Calculated properties

the reaction Ru(C6H6)(chd)* → Ru(cyclo[CCHCHCHCHCH])(chd)* + H* on Al/Ru-terminated RuAl(110), chd: 1,3-cyclohexadiene; optB88-vdW//rev-vdW-DF2 (remark: this method puts whole depositions too far uphill; an adsorbate's ring lies on the surface, and has nearly left its metal); reaction energy (each species adsorbed separately) -2.34 eV
otherwise H-terminated Ge(110), reaction F* + H* → HF(g) (recombinative desorption) at two bonded surface atoms (Ge-F and Ge-H), 1.36 nm² surface cell; RPBE//r2SCAN+rVV10 (remark: not checked against measurements); reaction energy (to the separated products) 1.18 eV; reaction energy (to the adsorbed products, before desorption) 1.13 eV; desorption energy of the gaseous product 0.05 eV
a-SiO2 with 4.1 OH/nm², reaction O-H* + O-Ta(NMe2)4* → (O)2Ta(NMe2)3* + HNMe2 (later ligand exchange; following O-H* + Ta(NMe2)5 → O-Ta(NMe2)4* + HNMe2; the grafted Ta is bonded to one O of the surface), 1.45 nm² surface cell; r2SCAN+rVV10 (remark: not checked against measurements; one patch of a glass that a learned potential made); reaction energy (to the separated products) 0.14 eV; reaction energy (to the separated products, at the best site found) -0.04 eV; reaction energy (to the adsorbed products, before desorption) -0.76 eV; desorption energy of the gaseous product 0.89 eV
surface reaction SiH3CH3_ad → SiH2CH3_ad + H_ad on Si-terminated MoSi2(112) (tetragonal phase) in the presence of 16.9 coadsorbed F per nm², surface cell area 1.24 nm²; rev-vdW-DF2 (remark: not checked against measurements; the surface itself rearranges; the layer rearranges into a higher form than its reference, and a lower one may exist; an adsorbed state may be short-lived; the layer has a lower arrangement that the search missed; may include a further rebuilding of the surface); reaction energy (each species adsorbed separately) 0.58 eV